Calculated properties

When osmium diboride (space group P6₃/mmc, no. 194) is calculated with phonons alone in r2SCAN, at 300 K, the r2SCAN electron mean free path at 300 K is 3.7 nm.

When MgSi₃C₂N₂ (space group Pmn2₁, no. 31) is calculated with r2SCAN, the shear elastic modulus is 141 GPa and the E is 345 GPa.